Computed values

## zinc-blende SiGe (F$\bar{4}$3m), [110]–[001] shear strain: +1.8%
TPSS results
strain energy per atom: 1.521 meV/atom
shear component of the stress tensor: 1.239 GPa

## SiO$_2$ (Pccn), +3% isotropic strain within the (100) plane
non-SCC DFTB (tight binding) results
strain energy per atom: 15.09 meV/atom
half-trace of the in-plane stress tensor (compression negative): 6.236 GPa

## TaNbC (tantalum niobium carbide) (P$\bar{3}$m1), +1.5% isotropic strain within the (11$\bar{2}$0) plane
optB86b-vdW results
strain energy per atom: 9.360 meV/atom
half-trace of the in-plane stress tensor (compression negative): 7.209 GPa

## Cd$_2$MgSe$_3$ (cadmium magnesium selenide) (P3m1), +1.5% strain applied along the [1$\bar{1}$00] axis
PBE results
remark: doubtful: it includes the strain energy of another functional's geometry
strain energy per atom: -1.099 meV/atom

## In3Ga3AlSb7 (R3m), -2% uniaxial strain along [0001]
LAK results
strain energy per atom: 3.687 meV/atom
stress along the uniaxial loading direction (positive for tension): -1.766 GPa

## GeSi$_2$O$_6$ (C2), +2.4% strain applied along the [001] axis
PET-OMAD-S (machine-learned potential) results
strain energy per atom: 2.098 meV/atom
stress along the uniaxial loading direction (positive for tension): 2.109 GPa

## cubic Rb3Bi (Fm-3m), -1.6% uniaxial strain along [110]
r²SCAN results
strain energy per atom: 0.524 meV/atom
stress along the uniaxial loading direction (positive for tension): -0.225 GPa

## Sn$_3$S$_2$Se (C2/m), -1% strain applied along the [001] axis
rev-vdW-DF2 results
strain energy per atom: 0.502 meV/atom
stress along the uniaxial loading direction (positive for tension): -0.609 GPa

## InBP$_2$ (R3m), -1.5% isotropic strain within the (10$\bar{1}$0) plane
PET-OMat-S (machine-learned potential) results
strain energy per atom: 4.809 meV/atom
half-trace of the in-plane stress tensor (compression negative): -2.822 GPa

## LaCuOSe (P4/nmm), -1.6% biaxial strain in the (001) plane
PBEsol results
strain energy per atom: 4.659 meV/atom
half-trace of the in-plane stress tensor (compression negative): -2.632 GPa

## MgZnCu intermetallic (Imma), +2.4% strain applied along the [100] axis
PBE+D3(BJ) results
remark: doubtful
strain energy per atom: 4.459 meV/atom

## TaNb$_2$WRu$_2$ intermetallic (P4mm), (110) plane strained biaxially by +1.5%, remaining dimensions unchanged
SevenNet-l3i5 (machine-learned potential) results
strain energy per atom: 9.792 meV/atom
half-trace of the in-plane stress tensor (compression negative): 6.086 GPa